Ti-Zn-Ga compound Ti$_3$Zn$_2$Ga (P4/mmm), (001) plane strained biaxially by +1.5%, remaining dimensions unchanged by PBEsol (remark: without LO-TO splitting) → highest zone-center phonon 250 cm-1
Li4SrSb2 (R-3m), +3% shear strain between [1-100] and [0001] by PET-OMat-S (machine-learned potential) (remark: without LO-TO splitting) → highest zone-center phonon 381 cm-1
Ba-Mg-Cu compound BaMgCu$_2$ (R-3m) by PBEsol → lowest optical phonon at the zone centre (negative if imaginary) 62.90 cm⁻¹
LaRu$_2$SiAs (I4mm), (001) in-plane biaxial strain of -1% by MS-B86bl → density of states within about 0.2 eV of the Fermi level 0.445 states/eV per atom, energy relative to the unstrained cell 3.891 meV/atom, mean in-plane stress, positive in tension -3.179 GPa